Computed values

| compound | symmetry | system | theory | result |
|---|---|---|---|---|
| SnIn₂MgN₄ | Pmn2₁, orthorhombic | donors: 5, acceptors: 5, bias: 0.3 | HSE06 with spin-orbit coupling | theoretical excess of its least direct gap over that gap 0.00 eV; density-of-states mass of the n side's electrons 0.16 mₑ |
| Ni₈Mn | I4/mmm, tetragonal | - | r²SCAN | volume 10.8 Å³ per atom |
| Mo₄C₁₅O₄N₃Cl₈ | Amm2, orthorhombic | - | r²SCAN+rVV10 | density 3.33 g/cm³; energy above competing phases 109 meV/atom; cohesive energy 5.80 eV/atom; states at Fermi level 0.30 per eV per atom |
| LaGaN2 | P212121 | - | r²SCAN | electronic permittivity 7.58; lowest optical vibration at Γ 45 cm⁻¹; highest vibration at Γ, with the longitudinal shift 655 cm⁻¹; mean frequency of the polar vibrations 202 cm⁻¹ |